Calculated properties

Within HSEsol, LaBiAl₂O₆ [P4/nbm, no. 125] (remark: doubtful: it includes the strain energy of another functional's geometry) is found to have an energy difference ΔE with respect to the I4̄2m ordered configuration of 2.795 meV per atom.